Simulation summary

We ran DFT-r2SCAN on tetragonal Zr-Au-In compound Zr2AuIn [I4/mmm] and found that its volume is 20.6 Å³ per atom. When trigonal NaPtNpO6 (sodium platinum neptunium oxide) [P-31c] is calculated with DFT-HSE06, the computed least direct gap is 2.13 eV, the computed band gap with spin-orbit coupling is 1.88 eV and the computed least direct gap with spin-orbit coupling is 1.88 eV.